{"compound": "Ca2Ti6O11N2", "space_group": "Cm", "method": "r²SCAN", "V/N [Å³/atom]": 12.3}